First-principles data

rev-vdW-DF2 predicts that an isolated sheet of PtNb2S6 (space group C2/m) (2L) (remark: doubtful) has a WF of 5.8 eV.
DFT (LDA) predicts that the Hf2AlB6 (10-10) surface (space group P6/mmm) (slab thickness = 18.5 Å) has a WF of 4.6 eV.
HSEsol gives the YScIr (001) surface (space group Pnma) (slab thickness = 8.6 Å) a WF of 3.0 eV.
r²SCAN+rVV10 gives the ZrIrGa2 (110) surface (space group Cmcm) (slab thickness = 7.7 Å) a WF of 3.5 eV.